Computed values

We ran r²SCAN+D4 on NbSiTe [P4/nmm] and found that its density is 6.50 g/cm³, its energy above competing phases is 29 meV/atom and its states at Fermi level is 0.43 per eV per atom.